[DFT (r2SCAN)] strontium platinum zinc antimonide (Sr2Pt4Zn3Sb) in P-4m2, tetragonal: average atomic basin volume of strontium from Bader analysis = 18.1 Å3, average atomic basin volume of platinum from Bader analysis = 25.7 Å3, average atomic basin volume of zinc from Bader analysis = 14.1 Å3, average atomic basin volume of antimony from Bader analysis = 21.8 Å3
[r²SCAN+rVV10] titanium telluride (Ti2Te3) in R-3c, rhombohedral: saturation magnetization = 0.18 T, degree of spin polarisation at the Fermi energy = 97 %
[DFT (r2SCAN)] titanium tantalum niobium carbide (TiTaNb2C4) in P2/m, monoclinic: average atomic basin volume of titanium from Bader analysis = 8.0 Å3, average atomic basin volume of tantalum from Bader analysis = 10.6 Å3, average atomic basin volume of niobium from Bader analysis = 10.8 Å3, average atomic basin volume of carbon from Bader analysis = 11.9 Å3
[r²SCAN+rVV10] zinc-blende manganese telluride: electron effective mass = 1.30 m_e
[hybrid DFT (HSE06)] sodium aluminum selenide (Na2Al2Se3) in C2/m, monoclinic: calculated smallest direct gap = 2.78 eV, calculated Eg (with SOC) = 2.60 eV
[DFT (r2SCAN)] lanthanum iridium germanide (LaIr6Ge4) in P-6m2, hexagonal: reflectance at 450 nm = 49 %, reflectance at 550 nm = 50 %, reflectance at 633 nm = 50 %, reflectance at 650 nm = 50 %
[DFT (r2SCAN)] LaYBiO2 in I4mm: N(EF) = 0.14 per eV per atom
[DFT (r2SCAN)] lanthanum platinum germanide (LaPt3Ge) in Cmcm, orthorhombic: volume-normalized absorption cross section of a small nanosphere in water (400–700 nm) = 15 μm²/μm³, volume-normalized absorption cross section of a small nanosphere in water (700–1350 nm) = 5.3 μm²/μm³
[hybrid DFT (HSE06)] strontium gold scandium sulfide (SrAuScS3) in Pnma, orthorhombic: calculated smallest direct gap = 0.83 eV, calculated Eg (with SOC) = 0.79 eV, calculated Eg^dir (with SOC) = 0.79 eV
[DFT (r2SCAN)] CaZrO3 (calcium zirconate) in Pnma, orthorhombic: EFG Vzz (Ca) = 2.82 ×10²¹ V/m², Ca-site field-gradient asymmetry parameter = 0.86, magnitude of CQ(Ca) = 2.78 MHz, highest Ca NQR frequency = 0.548 MHz, EFG Vzz (Zr) = 5.07 ×10²¹ V/m², Zr-site field-gradient asymmetry parameter = 0.49
[DFT (r2SCAN)] intermetallic RuPdPt2 in P4/mmm, tetragonal: net magnetic moment μ = 0.0 μB/atom
[r²SCAN+rVV10 shifted to the HSE06 gap] Sr5Sn2P6 in Pbam: calculated E_onset − Eg = 0.28 eV, photon energy at which the direct absorption coefficient reaches 10 μm⁻¹ = 2.35 eV, α_dir(589 nm) = 7.1 per μm, photovoltaic efficiency limit of a 0.5 μm film from direct optical transitions = 24.1 %
[DFT (r2SCAN)] lanthanum yttrium rhodium germanide (LaYRh2Ge4) in Immm, orthorhombic: Rh–Ge nearest-neighbor distance = 2.46 Å, Y–Ge nearest-neighbor distance = 2.98 Å, La–Rh nearest-neighbor distance = 3.25 Å
[r²SCAN+rVV10 shifted to the HSE06 gap] Cs(NH3)2Cl in C2/c: zero-frequency electronic refractive index = 1.59, high-frequency relative permittivity = 2.52, refractive index at 589 nm = 1.60, static electronic birefringence = 0.006, Δn at 589 nm = 0.005, Abbe no. = 52
[DFT (r2SCAN)] calcium manganese iridium germanide (Ca2MnIr3Ge4) in P-4m2, tetragonal: net magnetic moment μ = 0.0 μB/atom
[DFT (r2SCAN)] CaGeB2O6 in R-3, rhombohedral: calculated smallest direct gap = 5.74 eV
[DFT (r2SCAN)] intermetallic La2Ir2Ga in Immm, orthorhombic: wavelength at the reflectance minimum = 540 nm, reflectance at the dip minimum = 44 %
[DFT (r2SCAN)] intermetallic Ti5CrRu4 in P4/mmm, tetragonal: ε2^inter(3 eV) = 29, ε2^inter(5 eV) = 13
[r²SCAN+U] magnesium manganese oxide (Mg4MnO5) in C2/m, monoclinic: enthalpy of formation = -2.8 eV atom⁻¹
[r²SCAN+rVV10] phosphammite (N2H9PO4): B/G ratio = 1.79, longitudinal speed of sound = 4.74 km s⁻¹, vt = 2.68 km s⁻¹, mean sound velocity vm = 2.98 km s⁻¹, Debye temperature TD = 442 K, minimum lattice contribution to the thermal conductivity = 1.4 W/m·K
[DFT (r2SCAN)] Ti2Fe3Al in P63/mmc: bulk resistivity times mean free path along the axis where the product is largest = 26.1 ×10⁻¹⁶ Ω m², transport spin polarization = 36 %
[r²SCAN+U] MgMnTi(PO4)3 in Cc: EFG Vzz (Mg) = -1.09 ×10²¹ V/m², Mg-site field-gradient asymmetry parameter = 0.73, magnitude of CQ(Mg) = 5.24 MHz, highest Mg NQR frequency = 1.45 MHz, EFG Vzz (Mn) = -7.61 ×10²¹ V/m², Mn-site field-gradient asymmetry parameter = 0.46
[r²SCAN shifted to the HSE06 gap] K2LiNbO4 in P21/c: refractive index at 589 nm in a direction 37° from the a axis = 1.74, principal refractive index at 589 nm (axis inclined 35° to c) = 1.75, RI at 589 nm (along b) = 1.76
[DFT (r2SCAN)] MnSbSe in P21/c, monoclinic: Se 4p electron count per atom (filled states) = 4.7, EF-referenced center of mass of the occupied Se 4p partial DOS = -3.94 eV
[DFT (r2SCAN)] intermetallic TaW in Cmme, orthorhombic: unscreened Drude ħω_p = 7.14 eV, lowest unscreened intraband plasma energy over electric-field directions = 6.66 eV, −ε1/ε2 at 633 nm = 0.11, solar absorptance of an opaque sample = 36 %, fraction of daylight transmitted by a 10-nm-thick film = 21 %, hyperbolic bandwidth = 0.00 eV
[DFT (r2SCAN)] intermetallic ScPd4Ga in C2/m, monoclinic: L* (CIELAB colour) = 77, CIE 1976 a* coordinate = 0.00, colour coordinate b* = 4, CIELAB chroma C* = 4
[DFT (r2SCAN)] ordered Mg0.75Zn0.25S in P-43m, cubic: modulus of rigidity (G) = 23.5 GPa, elastic modulus (E) = 62.9 GPa, Poisson's ratio = 0.34, theoretical density = 2.53 g/cm3, bulk modulus −V(∂P/∂V) = 63.9 GPa, universal anisotropy index A^U = 1.2
[DFT (r2SCAN)] intermetallic La5Ru3Zn2 in I213, cubic: unscreened Drude ħω_p = 1.49 eV, lowest volume plasmon energy Ep = 11.48 eV, solar absorptance of an opaque sample = 42 %, fraction of daylight transmitted by a 10-nm-thick film = 17 %, absorptive part ε2 of the interband dielectric function averaged from 800 to 2500 nm = 37
[DFT (r2SCAN)] cupromolybdite (Mo2Cu3O9): density of states effective mass for electrons = 12 m_e, effective density of states at the conduction band edge at 300 K = 9.9e+20 per cm³, gap to the next-higher conduction band in the same spin channel = 0.00 eV, effective mass of a hole (m*h) = 16 m_e, hole density-of-states effective mass = 12 m_e, valence band effective density of states Nv at 300 K = 1.1e+21 per cm³
[DFT (r2SCAN)] intermetallic NbCuGaAl in Pmmm, orthorhombic: average atomic basin volume of niobium from Bader analysis = 16.6 Å3, average atomic basin volume of copper from Bader analysis = 14.9 Å3, average atomic basin volume of gallium from Bader analysis = 16.4 Å3, average atomic basin volume of aluminum from Bader analysis = 10.8 Å3
[DFT (r2SCAN)] yttrium palladium germanide (Y2Pd5Ge2) in P4/mmm, tetragonal: ε′(633 nm) = -10, imaginary part of the dielectric function at 633 nm = 25
[r²SCAN+U] rubidium copper cobalt fluoride (Rb2CuCoF6) in Cmmm, orthorhombic: net magnetic moment μ = 0.0 μB/atom